Simulation summary

DD-PBE0 gives N on O's site in amorphous In-Ga-Zn oxide (In:Ga:Zn = 1:2:1) (at an O site originally bonded to Zn at 1.87 Å, Zn at 1.91 Å, In at 1.99 Å) (remark: a learned potential made the glass; not checked against measurements, and a related check on crystals missed; one site in one model) a reaction energy of filling the O vacancy (negative if favourable) (from ½N2, charge 0 when empty and -1 when filled, Fermi level at the conduction band minimum) of -0.03 eV and a reaction energy of filling the O vacancy (negative if favourable) (from ½N2, charge +2 when empty and -1 when filled, Fermi level at the conduction band minimum) of -2.05 eV.
HSE06 hybrid DFT gives the nitrogen-on-oxygen substitutional defect in amorphous indium-gallium-zinc oxide (In:Ga:Zn molar ratio of 3:2:1) (at the oxygen site whose three bonds to indium measured 2.08, 2.13 and 2.27 Å before defect formation) (remark: a learned potential made the glass; not checked against measurements, and a related check on crystals missed; one site in one model) a reaction energy of filling the O vacancy (negative if favourable) (from ½N2, charge 0 when empty and -1 when filled, Fermi level at the conduction band minimum) of 0.72 eV and a reaction energy of filling the O vacancy (negative if favourable) (from ½N2, charge +2 when empty and -1 when filled, Fermi level at the conduction band minimum) of 0.13 eV.
HISS gives the N-for-O substitution in amorphous In-Ga oxide with 1 In to every 5 Ga (at the oxygen site whose three bonds to gallium measured 1.83, 1.95 and 1.95 Å before defect formation) (remark: a learned potential made the glass; not checked against measurements, and a related check on crystals missed; one site in one model) a reaction energy of filling the O vacancy (negative if favourable) (from ½N2, charge 0 when empty and -1 when filled, Fermi level at the conduction band minimum) of -0.83 eV and a reaction energy of filling the O vacancy (negative if favourable) (from ½N2, charge +2 when empty and -1 when filled, Fermi level at the conduction band minimum) of -1.33 eV.
HSE06 hybrid DFT predicts that the N-for-O substitution in amorphous In-Ga oxide with 3 In to every 1 Ga (oxygen site, original nearest neighbors: Ga 1.82 Å, In 2.23 Å, In 2.24 Å) (remark: a learned potential made the glass; not checked against measurements, and a related check on crystals missed; one site in one model) has a reaction energy of filling the O vacancy (negative if favourable) (from ½N2, charge 0 when empty and -1 when filled, Fermi level at the conduction band minimum) of 0.52 eV and a reaction energy of filling the O vacancy (negative if favourable) (from ½N2, charge +2 when empty and -1 when filled, Fermi level at the conduction band minimum) of 0.39 eV.
HISS predicts that a substitutional nitrogen impurity (N_O) in low-density (5.53 g cm⁻³) amorphous InGaZnO$_4$ (where the host O had bonds of 1.90, 2.02, 2.11 and 2.12 Å to Ga, Zn, In and Zn, respectively) (remark: a learned potential made the glass; not checked against measurements, and a related check on crystals missed; one site in one model) has a reaction energy of filling the O vacancy (negative if favourable) (from ½N2, charge 0 when empty and -1 when filled, Fermi level at the conduction band minimum) of -0.22 eV and a reaction energy of filling the O vacancy (negative if favourable) (from ½N2, charge +2 when empty and -1 when filled, Fermi level at the conduction band minimum) of -0.46 eV.
HSE06 (relaxed in HSE06) gives F on O's site in amorphous In-Zn oxide (In:Zn = 1:5) (at an O site originally bonded to Zn at 1.96 Å, Zn at 1.98 Å, Zn at 2.00 Å, In at 2.23 Å) (remark: a learned potential made the glass; not checked against measurements; one site in one model) a reaction energy of filling the O vacancy (negative if favourable) (from ½F2, charge 0 when empty and +1 when filled, Fermi level at the conduction band minimum) of -4.49 eV and a reaction energy of filling the O vacancy (negative if favourable) (from ½F2, charge +2 when empty and +1 when filled, Fermi level at the conduction band minimum) of -4.71 eV.
HSE06 (relaxed in HSE06) predicts that the fluorine-on-oxygen substitutional defect in amorphous indium-gallium-zinc oxide (In:Ga:Zn molar ratio of 10:1:1) (in place of an O atom that was bonded to four In atoms at 2.11, 2.18, 2.20 and 2.44 Å) (remark: a learned potential made the glass; not checked against measurements; one site in one model) has a reaction energy of filling the O vacancy (negative if favourable) (from ½F2, charge 0 when empty and +1 when filled, Fermi level at the conduction band minimum) of -4.84 eV.
HSE06 (relaxed in HSE06) predicts that the fluorine-on-oxygen substitutional defect in amorphous indium-gallium-zinc oxide (In:Ga:Zn molar ratio of 1:3:2) (at the oxygen site whose three bonds to gallium measured 1.85, 1.87 and 1.89 Å before defect formation) (remark: a learned potential made the glass; not checked against measurements; one site in one model) has a reaction energy of filling the O vacancy (negative if favourable) (from ½F2, charge +2 when empty and +1 when filled, Fermi level at the conduction band minimum) of -2.92 eV.
r2SCAN meta-GGA predicts that the fluorine-on-oxygen substitutional defect in amorphous indium-gallium-zinc oxide (In:Ga:Zn molar ratio of 2:1:3) (at an O site originally bonded to Ga at 1.84 Å, Zn at 2.00 Å, Ga at 2.15 Å, In at 2.18 Å) (remark: a learned potential made the glass; not checked against measurements; one site in one model) has a reaction energy of filling the O vacancy (negative if favourable) (from ½F2, charge 0 when empty and +1 when filled, Fermi level at the conduction band minimum) of -4.80 eV and a reaction energy of filling the O vacancy (negative if favourable) (from ½F2, charge +2 when empty and +1 when filled, Fermi level at the conduction band minimum) of -4.14 eV.
HISS predicts that the F-for-O substitution in amorphous In-Zn oxide with 2 In to every 1 Zn (O site originally coordinated by two Zn at 2.07 and 2.10 Å and two In at 2.17 and 2.32 Å) (remark: a learned potential made the glass; not checked against measurements; one site in one model) has a reaction energy of filling the O vacancy (negative if favourable) (from ½F2, charge +2 when empty and +1 when filled, Fermi level at the conduction band minimum) of -4.52 eV.
HSE06 hybrid DFT gives the nitrogen-on-oxygen substitutional defect in amorphous indium-gallium-zinc oxide (In:Ga:Zn molar ratio of 3:1:2) (averaged over sites) (remark: a learned potential made the glass; not checked against measurements, and a related check on crystals missed; the sites that gave a value needn't be typical) a reaction energy of filling the O vacancy (negative if favourable) (from ½N2, charge 0 when empty and -1 when filled, Fermi level at the conduction band minimum) of 1.06 eV and a reaction energy of filling the O vacancy (negative if favourable) (from ½N2, charge +2 when empty and -1 when filled, Fermi level at the conduction band minimum) of 1.09 eV.
DD-PBE0 gives substitutional F at the O site in amorphous In$_2$O$_3$ (averaged over sites) (remark: a learned potential made the glass; not checked against measurements; the sites that gave a value needn't be typical) a reaction energy of filling the O vacancy (negative if favourable) (from ½F2, charge 0 when empty and +1 when filled, Fermi level at the conduction band minimum) of -4.48 eV and a reaction energy of filling the O vacancy (negative if favourable) (from ½F2, charge +2 when empty and +1 when filled, Fermi level at the conduction band minimum) of -4.18 eV.